First-principles data

Q: What does r²SCAN give for an In atom (bonded to 5 O and 1 H; to 6 O without the defect; 2.15 Å from the defect) at an O vacancy holding one H (charge -1; as H on metal; the missing O was bonded to 3 In and 1 Zn; nearest metals Zn at 1.7 Å, In at 2.0 Å, In at 2.3 Å, In at 2.3 Å and Zn at 3.0 Å) in amorphous InGaZnO4 (remark: such values missed their lab check, which had only other elements; a learned potential made the glass; it may ionize in a larger cell; metals trap two of the electrons, and in HSE06 such forms are almost never as stable as charge +1)?
A: The ¹¹⁵In quadrupole coupling C_Q (eQV_zz/h) is 219 MHz and the EFG asymmetry parameter η is 0.79.